Computed values

[GGA-PBEsol] V4Fe5Ga (P4/mmm): polycrystalline shear wave velocity = 3.177 km/s, Debye temperature from elastic constants = 472.1 K
[SevenNet-l3i5 (machine-learned potential)] TaNb5Al7 (R3m): polycrystalline shear wave velocity = 3.019 km/s, Debye temperature from elastic constants = 395.7 K
[GGA-PBEsol] MgSc2In (Pmmm): polycrystalline shear wave velocity = 2.988 km/s, Debye temperature from elastic constants = 352.2 K
[r²SCAN] MgBeHg4S6 (Cm): polycrystalline shear wave velocity = 1.828 km/s, Debye temperature from elastic constants = 215.1 K
[PET-OMat-S (machine-learned potential)] Ag2CdGeTe3S (P1): polycrystalline shear wave velocity = 1.535 km/s, Debye temperature from elastic constants = 164.3 K
[PET-OMAD-S (machine-learned potential)] Hf3Sc3Au8 (Amm2): polycrystalline shear wave velocity = 1.946 km/s, Debye temperature from elastic constants = 245.0 K
[GGA-PBEsol] Cs3TlGa2O6 (C2/m): polycrystalline shear wave velocity = 2.156 km/s, Debye temperature from elastic constants = 288.5 K
[MACE-MPA-0+D3(BJ) (machine-learned potential)] Na10AsPO8Te2 (P-4m2): polycrystalline shear wave velocity = 2.375 km/s, Debye temperature from elastic constants = 295.7 K
[PET-OMAD-S (machine-learned potential)] Ag6CdHg2Sn3S6Se6 (P1): polycrystalline shear wave velocity = 1.492 km/s, Debye temperature from elastic constants = 170.3 K
[PET-MAD-S 1.6 (machine-learned potential)] Zr3Sc3Sn2 (Fmmm): polycrystalline shear wave velocity = 2.436 km/s, Debye temperature from elastic constants = 287.7 K
[PET-OMat-S (machine-learned potential)] Cr12PdRh3 (Fm-3): polycrystalline shear wave velocity = 2.928 km/s, Debye temperature from elastic constants = 422.3 K
[GGA-PBEsol] CaPdMnGe2 (I-4m2): polycrystalline shear wave velocity = 2.424 km/s, Debye temperature from elastic constants = 308.6 K
[PET-MAD-S 1.6 (machine-learned potential)] MgZnAg4Si2S8 (Amm2): polycrystalline shear wave velocity = 2.155 km/s, Debye temperature from elastic constants = 261.0 K
[r²SCAN] LaInZnTe2Se (Pm): polycrystalline shear wave velocity = 1.571 km/s, Debye temperature from elastic constants = 159.0 K
[GGA-PBEsol] CoPdPt2Se6 (R-3): polycrystalline shear wave velocity = 1.705 km/s, Debye temperature from elastic constants = 211.7 K
[PET-OMat-S (machine-learned potential)] FeCoPt4Ni3 (Cm): polycrystalline shear wave velocity = 2.498 km/s, Debye temperature from elastic constants = 351.8 K
[GGA-PBEsol] CuAlSeTe (Cc): polycrystalline shear wave velocity = 2.308 km/s, Debye temperature from elastic constants = 266.9 K
[BEEF-vdW] Cd3ZnSTeSe2 (Amm2): polycrystalline shear wave velocity = 1.662 km/s, Debye temperature from elastic constants = 180.1 K
[HSE] La2CuAuIn6 (Amm2): polycrystalline shear wave velocity = 1.942 km/s, Debye temperature from elastic constants = 221.6 K
[MACE-MPA-0 (machine-learned potential)] BaSrCa2Sb2O (Imm2): polycrystalline shear wave velocity = 2.254 km/s, Debye temperature from elastic constants = 239.7 K
[MACE-MPA-0 (machine-learned potential)] Nb3WPt2Al6 (R3m): polycrystalline shear wave velocity = 2.950 km/s, Debye temperature from elastic constants = 394.8 K
[GGA-PBEsol] Ru2Co3Ni (P3m1): polycrystalline shear wave velocity = 3.484 km/s, Debye temperature from elastic constants = 511.3 K
[PET-OMat-S (machine-learned potential)] Sr4Cu4Bi3Sb (Imm2): polycrystalline shear wave velocity = 2.031 km/s, Debye temperature from elastic constants = 221.1 K
[r²SCAN] Fe3Co2Pt (P-3m1): polycrystalline shear wave velocity = 2.454 km/s, Debye temperature from elastic constants = 354.7 K
[PET-OMAD-S (machine-learned potential)] Mo4W5Ir3Pt3Al9 (P1): polycrystalline shear wave velocity = 2.542 km/s, Debye temperature from elastic constants = 345.4 K
[PET-OMat-S (machine-learned potential)] Sc4Hf3Zr3Co4 (P-1): polycrystalline shear wave velocity = 2.083 km/s, Debye temperature from elastic constants = 258.9 K
[PET-OMAD-S (machine-learned potential)] Na4Lu4SeS7 (R3m): polycrystalline shear wave velocity = 2.366 km/s, Debye temperature from elastic constants = 281.2 K
[MACE-MPA-0 (machine-learned potential)] TaVCo (Ima2): polycrystalline shear wave velocity = 2.247 km/s, Debye temperature from elastic constants = 310.6 K
[PET-OMat-S (machine-learned potential)] Ba3NiRu2Ir3As6 (F222): polycrystalline shear wave velocity = 2.054 km/s, Debye temperature from elastic constants = 244.6 K
[r²SCAN] Rb3NbSeSTe2 (Cm): polycrystalline shear wave velocity = 1.202 km/s, Debye temperature from elastic constants = 117.4 K
[GGA-PBEsol] Li2MgZrSe4 (P2/m): polycrystalline shear wave velocity = 2.555 km/s, Debye temperature from elastic constants = 310.8 K
[GGA-PBEsol] YInSe3 (P21/m): polycrystalline shear wave velocity = 1.394 km/s, Debye temperature from elastic constants = 151.0 K